DFT results

- 4H-silicon carbide [P6$_{3}$mc, No. 186], interstitial Au atom, 4H polytype, charge +2, spin 1/2, about Cs symmetry, nucleus: Si with 4 C at 1.84 to 1.89 Å, 1.84 Å from the atom with the most spin, mean of 2 alike: PBEsol on HSE06 geometries (remark: the isotropic part lacks core polarization) ²⁹Si Fermi contact term 14.1 MHz, axial spin-dipolar term b of the ²⁹Si A-tensor (A∥ = a$_{iso}$ + 2b) 0.32 MHz
- diamond cubic silicon, substitutional Sn impurity next to an interstitial Co atom, charge +1, spin 1, about C2v symmetry, nucleus: Si with 4 Si at 2.35 to 2.36 Å, 4.53 Å from the atom with the most spin, mean of 4 alike: r2SCAN on HSE06 geometries (remark: the isotropic part lacks core polarization) ²⁹Si Fermi contact term -4.91 MHz, axial spin-dipolar term b of the ²⁹Si A-tensor (A∥ = a$_{iso}$ + 2b) -0.80 MHz